| crystal | case | method | remark | smallest of the three pseudocubic lattice parameters [Å] | intermediate pseudocubic lattice constant [Å] | longest pseudocubic axis [Å] |
|---|---|---|---|---|---|---|
| Al,H-codoped t-HfO2 (P42/nmc) with 6.25% Al on the cation sublattice and 3.12% H on the anion sublattice | stress-free, one quasi-random Hf30Al2O62H2 cell | r2SCAN+rVV10 | not checked against measurements | 5.024 | 5.034 | 5.178 |